Computed values

[ωB97M-V//r²SCAN+rVV10] hydroxylated (101) surface of α-cristobalite SiO2, 4.9 OH nm⁻², all single silanols, reaction O-HfBr3* + H2O + H2O → O-HfBr2(OH)* + HBr + H2O (co-reactant's ligand exchange; following O-H* + HfBr4 → O-HfBr3* + HBr; the grafted Hf is bonded to one O and one OH of the surface), 1.63 nm² cell (remark: not checked against measurements): coadsorption energy of the two molecules prior to reaction (negative when bound) = -1.79 eV, E(separated products) − E(separated reactants) = 0.22 eV